Simulation summary

Task: estimate the HSE06 result for H_i diffusion in B1 MgO (path: the lowest for long-range travel, charge -1) (remark: not checked against measurements).
Answer: E_mig 0.87 eV, volume of migration, defined as +∂Em/∂p 3.3 Å³, biaxial strain sensitivity of the activation energy for migration, (001) plane, tension positive, signed minimum over orientations -218 meV/%, strain derivative of the migration barrier for biaxial strain in the (001) plane (tensile positive), maximum over orientations 39 meV/%, minimum strain derivative of the migration barrier over orientations, uniaxial stress along [110] (tensile strain positive) -156 meV/% and max. dE_m/dε over orientations (uniaxial stress ∥ [110], tensile ε > 0) 18 meV/%

Q: What does optB86b-vdW on r2SCAN geometries give for vacancy-mediated migration of tungsten in Ru (P6_3/mmc) (substituting for Ru, as a complex with a vacant Ru site) (remark: not checked against measurements)?
A: The barrier to long-range 3D migration is 2.28 eV, the highest saddle-point energy for solute jumps, relative to the most stable solute–vacancy pair is 1.75 eV and the solute–vacancy binding energy (positive = attractive) is 0.01 eV.

Task: estimate the RPBE result for Si vacancy in TaSi2 (P6222) (remark: the same calculation in r2SCAN missed its lab check on diffusion in compounds).
Answer: migration barrier in the basal plane 0.47 eV, activation energy for diffusion in the basal plane (formation + migration), stoichiometric crystal at 300 °C 2.24 eV, c-axis migration barrier 0.81 eV and Q∥c (formation plus migration), stoichiometric crystal at 300 °C 2.58 eV

Q: What does RPBE give for a single Al vacancy on Al3Sc(211) (L1_2 phase, Al/Sc termination) (bulk-terminated, minimum-surface-energy termination) (remark: the same calculation in r2SCAN missed its lab check on pure metals' adatoms; a lower path may exist)?
A: The migration barrier across [01-1] is 2.22 eV and the ΔEf + ΔEm for diffusive transport perpendicular to [01-1], stoichiometric crystal at 300 °C is 2.88 eV.

Task: estimate the RPBE on r2SCAN geometries result for vacancy-mediated migration of gold in MoSi2 (I4/mmm) (substituting for Mo, as a complex with a vacant Mo site) (remark: not checked against measurements; an upper bound; activation energies built on it missed their lab check).
Answer: activation energy for migration within the (001) plane 5.79 eV, upper bound on the 3D migration barrier 6.82 eV and highest saddle-point energy for solute jumps, relative to the most stable solute–vacancy pair 2.16 eV

Task: estimate the RPBE result for the Ti vacancy on Al/Ti-terminated L10 TiAl(101) (bulk-truncated surface) (remark: the same calculation in r2SCAN missed its lab check on pure metals' adatoms; uses lower magnetic states in which it wasn't relaxed).
Answer: migration energy barrier in the [010] direction 0.86 eV and E_f + Em, diffusion ∥ [010], stoichiometric, 300 °C 1.73 eV

Task: estimate the PBEsol result for diffusion of the Ru self-interstitial along the Σ9 (221)[1-10] symmetric tilt grain boundary in CsCl-type RuAl (remark: not checked against measurements; may depend on the cell's width).
Answer: energy barrier to migration along [11-4] 2.99 eV, minimum migration barrier over directions, relative to the bulk value 0.32 eV and migration barrier in the easiest direction minus the bulk's, plus the segregation energy -4.03 eV

Task: estimate the rev-vdW-DF2 result for diffusion of the Cu self-interstitial in bulk θ-CuAl2 (remark: the same calculation in r2SCAN missed its lab check).
Answer: E_mig 0.59 eV

Q: What does PBEsol give for an aluminum interstitial (Al_i) in Pd2Al3 (P-3m1) (remark: the same calculation in r2SCAN missed its lab check on diffusion in compounds)?
A: The migration barrier in the basal plane is 0.87 eV, the activation energy for diffusion in the basal plane (formation + migration), stoichiometric crystal at 300 °C is 1.34 eV, the c-axis migration barrier is 0.45 eV and the Q∥c (formation plus migration), stoichiometric crystal at 300 °C is 0.92 eV.

Q: What does r2SCAN give for C_i diffusion in HfZrO4 (Pc) (an ordered alloy, path: the lowest for long-range travel along one line, charge +4) (remark: not checked against measurements)?
A: The E_mig is 1.07 eV.

Q: What does RPBE on r2SCAN geometries give for vacancy-mediated migration of tungsten in TaC (Fm-3m) (substituting for Ta, as a complex with a vacant Ta site) (remark: not checked against measurements; activation energies built on it missed their lab check)?
A: The barrier to long-range 3D migration is 4.87 eV and the highest saddle-point energy for solute jumps, relative to the most stable solute–vacancy pair is 4.61 eV.

Task: estimate the HSE06 result for H_i diffusion in c-BAs (path: the lowest for long-range travel, charge +1) (remark: not checked against measurements).
Answer: E_mig 0.71 eV, volume of migration, defined as +∂Em/∂p -3.2 Å³, biaxial strain sensitivity of the activation energy for migration, (001) plane, tension positive, signed minimum over orientations 40 meV/%, strain derivative of the migration barrier for biaxial strain in the (001) plane (tensile positive), maximum over orientations 52 meV/%, minimum strain derivative of the migration barrier over orientations, uniaxial stress along [110] (tensile strain positive) 8 meV/% and max. dE_m/dε over orientations (uniaxial stress ∥ [110], tensile ε > 0) 43 meV/%